Simulation summary

| Crystal | Functional | Remark | Result |
|---|---|---|---|
| cyclo[CCHCHCHCH]* on Si-terminated PtSi(011) (lattice axes b < a < c) | rev-vdW-DF2 | - | minimum adsorbate–surface C–Si distance 1.88 Å; maximum C–C bond distance in the adsorbate 1.53 Å; maximum C–H bond distance in the adsorbate 1.10 Å |
| adsorbed CH2 on Si-terminated CoSi2(111) | rev-vdW-DF2 | - | minimum adsorbate–surface C–Si distance 1.83 Å; minimum adsorbate–surface C–Co distance 2.09 Å; d_C–H of the adsorbed species 1.10 Å |
| CNH2 adsorbed on the Si-terminated (112) surface of tetragonal MoSi2 | rev-vdW-DF2 | - | minimum adsorbate–surface C–Si distance 1.84 Å; minimum adsorbate–surface C–Mo distance 2.47 Å; d_C–N of the adsorbed species 1.38 Å; d_N–H of the adsorbed species 1.02 Å |
| SiHCH2CHCH2 adsorbed on Ni/Si-terminated NiSi(111) | rev-vdW-DF2 | the surface itself rearranges | minimum adsorbate–surface C–Si distance 1.92 Å; shortest Si-Si bond length at the adsorbate/surface interface 2.39 Å; minimum adsorbate–surface Si–Ni distance 2.41 Å; maximum C–C bond distance in the adsorbate 1.54 Å; d_C–Si of the adsorbed species 1.92 Å; d_Si–H of the adsorbed species 1.51 Å |
| CHOH on Co/Si-terminated CoSi(100) | rev-vdW-DF2 | - | minimum adsorbate–surface C–Si distance 1.87 Å; minimum adsorbate–surface C–Co distance 1.99 Å; d_C–H of the adsorbed species 1.10 Å; d_C–O of the adsorbed species 1.39 Å; d_O–H of the adsorbed species 0.99 Å |
| adsorbed CH2C(CH)O on Si-terminated NiSi2(111) | rev-vdW-DF2 | - | minimum adsorbate–surface C–Si distance 1.85 Å; minimum adsorbate–surface C–Ni distance 2.19 Å; minimum adsorbate–surface O–Si distance 1.77 Å; d_C–H of the adsorbed species 1.10 Å; maximum C–C bond distance in the adsorbate 1.49 Å; d_C–O of the adsorbed species 1.37 Å |
| cyclo[CH2CH2CH2CHCHCH] adsorbed on Si-terminated C54-TiSi2(111) | rev-vdW-DF2 | - | minimum adsorbate–surface C–Si distance 1.95 Å; maximum C–C bond distance in the adsorbate 1.53 Å |